DFT results

amorphous TeO2, interstitial Cu, mean over sites, Fermi level at the valence band's top, against fcc Cu | r2SCAN meta-GGA (remark: the same calculation in HSE06 failed its lab check; a learned potential made the glass) | ΔEf (charge state +3) -2.63 eV | ΔEf (charge state +2) -2.14 eV | ΔEf (charge state +1) -1.06 eV | ΔEf (charge state 0) 1.23 eV | ΔEf (charge state -1) 2.79 eV
amorphous CoFeB alloy (atomic ratio Co:Fe:B = 61:5:34) | r2SCAN meta-GGA (remark: a learned potential made the glass; this method failed its lab check) | lattice thermal conductivity at room temperature 0.90 W/mK
amorphous La oxynitride with 21% N | r2SCAN+rVV10 (remark: a learned potential made the glass; this method failed its lab check; its conductivities tend to be low) | diffuson thermal conductivity (Allen-Feldman) at room temperature 0.677 W/mK | thermal diffusivity a (T = 300 K) 0.351 mm²/s
a-HfSiO₄, Ge substitutional on Si, ⟨…⟩ over sites | HSE06 hybrid DFT (remark: this method missed its lab check; a learned potential made the glass; only 1 of 6 sites gave a value) | vertical trap level above the valence band edge for q = +1 → 0 1.82 eV | vertical CTL (+1 → 0) depth from the CBM 4.19 eV
a-Al₁₆.₆Si₁₆.₆Ca₈.₃O₄₂N₁₆.₄ | r2SCAN+rVV10 (remark: a learned potential made the glass; this method failed its lab check; its conductivities tend to be low) | κAF(600 K) 1.25 W/mK
a-Sn₁₈.₇Si₉.₄Zn₇.₉O₆₄ | r2SCAN+rVV10 (remark: a learned potential made the glass) | density 5.21 g/cm3
a-Hf₃₅.₂Si₂.₂O₃₇.₅N₂₅ | r2SCAN with HSE06's shift (remark: a learned potential made the glass) | computed Tauc bandgap Eg 3.455 eV | refractive index at 633 nm 2.369
a-La₁₉.₄Zr₁₄.₆Te₂.₆O₆₃.₄ | r2SCAN+rVV10 (remark: a learned potential made the glass; this method failed its lab check; its conductivities tend to be low) | diffuson thermal conductivity (Allen-Feldman) at room temperature 0.743 W/mK | thermal diffusivity a (T = 300 K) 0.340 mm²/s
a-Zr₁₉.₅Hf₅.₅Y₅.₅Ti₃.₈O₆₅.₈ | r2SCAN+rVV10 (remark: a learned potential made the glass) | density 6.028 g/cm3 | Young's modulus of elasticity 137.052 GPa | mean cationic coordination number ⟨CN⟩ 6.575 | mean nearest-neighbour bond distance 2.152 Å | energy of formation from the elements -3.687 eV/atom
a-GeAsTeSe (atomic ratio Ge:As:Te:Se = 31:12:47:10) | r2SCAN with HSE06's shift (remark: a learned potential made the glass) | refractive index at 1550 nm 4.009
amorphous Si61Li25B14 oxide | r2SCAN+rVV10 (remark: a learned potential made the glass; this method failed its lab check; its conductivities tend to be low) | diffuson thermal conductivity (Allen-Feldman) at room temperature 0.911 W/mK | thermal diffusivity a (T = 300 K) 0.472 mm²/s
a-Zn₃₇Mg₁₃O₅₀ | r2SCAN+rVV10 (remark: a learned potential made the glass) | density 4.87 g/cm3